Calculated properties

cubic CdS(110)/cubic KMgF3(100) junction by r²SCAN+rVV10 => separation work 0.43 J m-2, shortest distance across the interface 2.41 Å, interface dipole Δ 0.69 eV
trigonal SrMg2N2(10-11) with a cubic Bi4Ge3O12(110) overlayer by r²SCAN+rVV10 with HSE06 band edges => valence band discontinuity ΔEv (positive if higher in the film) -1.96 eV
GeO2/Ge(111) heterojunction with Sb replacing an interfacial Ge atom, 1.79×10¹⁴ per cm² by HSE06 (remark: another sort of site lies lower; an idealized interface; this method failed its lab check) => impurity energy at the interface relative to the Ge interior -0.08 eV
a-Sc0.9Mg0.1O1.45/InP interface by dielectric-dependent PBE0 (remark: a learned potential made the glass; this method failed its lab check) => calculated band-gap energy of the gate insulator 5.964 eV
film of PtRu on a-HfSiO4 by r²SCAN with HSE06 band edges (remark: a learned potential made the glass; doubtful) => Schottky barrier height for holes 3.63 eV
tetragonal ZnSb2O6(101)/orthorhombic Sr2Si(100) junction by r²SCAN+rVV10 => separation work 2.88 J m-2, shortest distance across the interface 2.37 Å, interface dipole Δ 3.65 eV
β-Al0.5In0.25Ga1.25O3–β-Al1.25In0.25Ga0.5O3 heterointerface grown on β-Ga2O3(−201) by a dielectric-dependent hybrid+SOC => conduction band discontinuity ΔEc (positive if higher in the second layer) 0.479 eV, calculated band gap of the first layer 5.183 eV, calculated band gap of the second layer 5.958 eV
cubic HfMo2(100)/tetragonal Ca4Sb2O(001) interface by r²SCAN+rVV10 with HSE06 band edges (remark: this method failed a lab check: a barrier's change between two metals on one substrate) => Schottky barrier height for electrons 0.45 eV, Schottky barrier height for holes 0.92 eV
fluorite-type CaF2(111) with an Al3Sc(111) overlayer by r²SCAN+rVV10 with HSE06 band edges => Schottky barrier height for electrons 2.82 eV
film of crystalline Pt3Ni on a-ZrO2, with 4.5 interfacial O atoms per nm² by r2SCAN (remark: a learned potential made the glass; this method failed its lab check) => gate electrode EWF 5.877 eV
cubic HfIr3(100)/cubic PaAs(100) junction by r²SCAN+rVV10 => separation work 5.12 J m-2, shortest distance across the interface 2.73 Å, contact potential difference V_CPD 1.86 eV
cubic Rh2P(111)/cubic K2PtCl6(111) junction by r²SCAN+rVV10 => shortest distance across the interface 2.45 Å, interface dipole Δ -0.26 eV